Formula & Symmetry & Functional & Remark & Mixing enthalpy with respect to Pm KHClI and Pm KHBrI [meV per atom] \\
\hline
K3H3BrCl2I3 & P1 & LDA & doubtful: it includes the strain energy of another functional's geometry & 0.123 \\